Calculated properties

crystal & system & method & lowest ω$_{harm}$ [1/cm] \\
\hline
gaseous TaC13H31O5, the monomer of Ta2(OiPr)8(OMe)2 & from the crystal with space group P-1, 1 formula unit per primitive cell & rev-vdW-DF2 & 8 \\